Simulation summary

Formula & Symmetry & System & Method & Result \\
\hline
orthorhombic platinum silicide(010) surface & Pnma & film thickness 9.1 Å & DFT-PBE & density of states within about 0.2 eV of the Fermi level 0.372 states/eV per atom \\
CaMgCl4 & C2/m & Se substituting for Cl (next to 1 Ca and 2 Mg), 1 in 24 & PBE+D3(BJ) & lattice constant a 13.41 Å; lattice constant b 3.887 Å; lattice constant c 6.711 Å; mean distance from the doped site to its 3 nearest neighbours 2.746 Å; change in volume per atom 0.592 % \\